Calculated properties

freestanding (001)-oriented Hf₀.₅Zr₀.₅O₂ thin film 7 cation layers thick, cut from the ferroelectric orthorhombic Pca2_1 phase, c-axis bulk polarization, alternating hafnium and zirconium planes, uncovered surfaces, face polarity assigned as cut | r²SCAN+rVV10 (remark: not checked against measurements; the film left that phase as it relaxed, and what it became depends on the search) | average bond length d_avg of O coordinated to 2 metal atoms at the surface with positive polarization charge: 2.02 Å | ⟨q_Bader⟩ of O_2c at the positive polar surface: -1.27 e | average bond length d_avg of O coordinated to 3 metal atoms at the surface with positive polarization charge: 2.10 Å | ⟨q_Bader⟩ of O_3c at the positive polar surface: -1.32 e
the reaction Al(CH3CH(CH2)CH3)2(CH2CHCH2)* → Al(CH3CH(CH2)CH3)(CH2CHCH2)* + CH3CH(CH2)CH3* on Al/Rh-terminated RhAl(110) | harmonic transition-state theory on r²SCAN+rVV10//rev-vdW-DF2 (remark: the same calculation in rev-vdW-DF2 missed its lab check on barriers; a bond is so stretched that an adsorbate may be little more than its pieces; no saddle was found on the path) | log10 of the forward rate coefficient in s⁻¹ at 200 °C: 11.2 | log10 of the forward rate coefficient in s⁻¹ at 300 °C: 11.6 | log10 of the forward rate coefficient in s⁻¹ at 400 °C: 11.9
an adatom of Mo on free-standing monolayer MoS2 (2H) under 2% biaxial compression | rev-vdW-DF2 | stable charge state at midgap Fermi level: 1 e
rock-salt MgO with 5 Be for Mg in 16 formula units, lowest arrangement found, stress-free, space group P1, pseudocubic axes a ≤ b ≤ c | PBEsol on r²SCAN+rVV10 geometries (remark: not checked against measurements; the rock-salt cell is probably only metastable) | ⟨Z*_aa⟩ of Mg: 1.98 e | mean Born effective charge Z*_bb of Mg: 1.99 e | mean cc component of the Born effective charge tensor of Mg: 1.99 e | ⟨Z*_aa⟩ of Be: 1.83 e | mean Born effective charge Z*_bb of Be: 1.83 e | mean cc component of the Born effective charge tensor of Be: 1.79 e
CH₃CHCHC* dissociation to CH₂CHCHC* + H* on the IrAl(110) surface exposing both Al and Ir | rev-vdW-DF2 (remark: this method missed its lab check) | activation energy (E_a) relative to the adsorbed reactant state: 0.65 eV
oxygen vacancy with 2 incorporated fluorine atoms near the interface of amorphous Al₂O₃ on amorphous InGaZn₄O₇, 5.2 Å into the a-Al₂O₃ from interface 1 | DFT-r2SCAN (remark: one site in one model; includes a wider rearrangement of the stack; not checked against measurements) | binding energy against dissociation into 2 free F atoms (positive = bound), with charge 0 conserved: 12.29 eV
alpha-quartz O₂Si (space group No. 154), Oᵢ defect, charge +1, spin 1/2, about C1 symmetry, nucleus: O with 1 O at 1.31 Å and 1 Si at 1.77 Å, part of the defect, 1.31 Å from the atom with the most spin | DFT-HSE06 | ¹⁷O A_iso: -44.8 MHz | ¹⁷O axial hyperfine parameter b with A∥ = a + 2b: -85.9 MHz | nuclear quadrupole coupling constant of ¹⁷O: -13.5 MHz | asymmetry parameter η: 0.83 | site spin magnetisation (Voronoi-cell integration): 0.472 electrons | spin-up minus spin-down s occupation in the atom's PAW sphere: 0.008 electrons
reaction Ni(CH3CH(CH3)NC(CH3)NC(CH3)CH3)* → Ni* + CH3CH(CH3)NC(CH3)NC(CH3)CH3* on Ni-terminated δ-Ni2Si(100) (axes b < a < c) | RPBE//rev-vdW-DF2 | activation energy (E_a) relative to the adsorbed reactant state: 0.35 eV